DFT results

crystal  symmetry  case  method  remark  result
Zr3Ge  Pm-3n  on the lattice of Nb3Ge  PET-OMat-S (machine-learned potential)  -  G_VRH 62.06 GPa; Young's modulus (Voigt–Reuss–Hill average) 167.6 GPa; elastic stiffness coefficient c11 319.7 GPa; elastic stiffness coefficient c12 120.8 GPa; elastic stiffness coefficient c44 44.81 GPa; Poisson's ratio (Voigt–Reuss–Hill average) 0.351
ordered LiMg₀.₅Cd₀.₅Bi  P4̄m2  -  GGA-PBEsol  -  minimum optical phonon frequency ω_min at the Γ point (imaginary modes negative) 35.52 1/cm
gadolinium oxide chloride  P4/nmm  +3% axial strain in the [001] direction  GGA-PBEsol  -  mean atomic volume 17.1 Å3/atom
Co3Ge2Se2  R-3m  -  rSCAN  -  electronic density of states near the Fermi level (within about 0.2 eV) 0.650 states/eV per atom
ordered SrCaSi₀.₅Ge₀.₅  Imma  (001) biaxial strain, ε = -3%  GLLB-SC  -  calculated smallest valence-to-conduction band gap at the same k-point 1.071 eV
C₂H₈FN₄O₄P  Cc  uniaxially strained by -1.5% along [001], zero transverse strain  HSE06+D3  -  calculated smallest valence-to-conduction band gap at the same k-point 6.691 eV; elastic strain energy 0.390 meV per atom; uniaxial stress σ (positive in tension) -0.332 GPa
MgMoNbC  P3̄m1  fixed NbMoInC cell  rev-vdW-DF2  -  electronic density of states near the Fermi level (within about 0.2 eV) 0.646 states/eV per atom
CH₃SiNO  Pnma  fixed CH₃GeNO cell  r2SCAN+D3(BJ)  -  electron effective mass m* 1.05 m₀
Ni₃Pt₃GeSi₂  I4̄m2  8 GPa  MACE-MPA-0 (machine-learned potential)  -  mean atomic volume 14.0 Å3/atom
SnSr₂H₈  C2/m  -  optB88-vdW  -  calculated smallest valence-to-conduction band gap at the same k-point 2.601 eV
CrLiRb₂H₆  P3̄m1  -  WC  -  magnetic moment per atom 0.30 μB per atom
ordered SrHf₀.₅Ti₀.₅O₃  Fm3̄m  10 GPa  LAK  -  electron effective mass m* 0.65 m₀
antimonous chloride  P3̄1m  -  rVV10  -  bulk modulus K 13 GPa
V₅W₄Nb  P4/mmm  fixed NbW₄Mo₅ cell  r²SCAN  -  average nearest-neighbor distance 2.725 Å; average of the 8 shortest interatomic distances from the V site 2.746 Å
Zn₂HgBeTe₄  R3m  -  BEEF-vdW  without LO-TO splitting  top zone-centre optical mode 445 1/cm
K3SiBr7  P4/mbm  -  HSE06@PBE  -  calculated energy band gap 2.96 eV